First-principles data

| compound | system | theory | Wiberg bond index of the Ge–N bond to the leaving group | intrinsic atomic orbital partial charge on the central germanium atom [e] | IAO atomic charge on the departing N atom [e] |
|---|---|---|---|---|---|
| third intermediate in the aqueous cleavage of the Ge-N bond of Ge(OH)3-NHGe(OH)3 (a cluster model of the oxidised surface of a nitride of Ge) by OH⁻ | 3 further explicit waters, etchant at 1 mol/L, associative path; at this point: adduct | ωB97M-V/SMD//B3LYP-D4 | 0.33 | 1.66 | -0.91 |
| the first intermediate in the aqueous cleavage of the Ge-N bond of Ge(OH)3-NHGe(OH)3 (a cluster model of the oxidised surface of a nitride of Ge) by OH⁻ | 3 further explicit waters, etchant at 1 mol/L, associative path; at this point: adduct | ωB97M-V/SMD//B3LYP-D4 | 0.75 | 1.66 | -1.09 |